- HfZr$_{6}$In [P$\bar{6}$m2], neutral native In interstitial (In$_{i}$), 24-atom cell: DFT-HSE06 density of states within about 0.4 eV of the Fermi level 0.709 states/eV per atom
- hexagonal nickel nitride, Zn atom occupying a Ni lattice site (Zn$_{Ni}$), 1 in 18: DFT-r2SCAN density of states within about 0.4 eV of the Fermi level 0.532 states/eV per atom
- Ca$_{2}$Pd$_{6}$Ga [C2/m]: BEEF-vdW density of states within about 0.4 eV of the Fermi level 0.370 states/eV per atom
- Ti$_{3}$FePd$_{12}$ [P$\bar{6}$m2], neutral Fe antisite on the Ti site (Fe$_{Ti}$) (site 2 of 2), 48-atom cell: optPBE-vdW density of states within about 0.4 eV of the Fermi level 0.676 states/eV per atom, spin polarisation near the Fermi level -23.30 %, net spin moment of the cell 17.52 μB, largest spin moment on one atom 3.307 μB
- CoPd [P3m1]: DFT-HSE06 (remark: doubtful: the run may have ended in a false, metastable or unconverged electronic or spin state) density of states within about 0.4 eV of the Fermi level 0.386 states/eV per atom, spin polarisation near the Fermi level -38.52 %, largest spin moment on one atom 2.364 μB; vs experiment: CoPd (phase not stated): ordered moment 1.97 μB (for Co, neutron diffraction)
- Ba$_{2}$Cu$_{4}$SnGe$_{3}$ [C222]: HISS density of states within about 0.4 eV of the Fermi level 0.407 states/eV per atom
- Ag3Zn3Al [P63/m]: r2SCAN+SOC density of states within about 0.4 eV of the Fermi level 0.226 states/eV per atom
- CaLaPd5P2 [P4/mmm], Sr substituting for Ca, 1 in 4: DFT-PBEsol density of states within about 0.4 eV of the Fermi level 0.258 states/eV per atom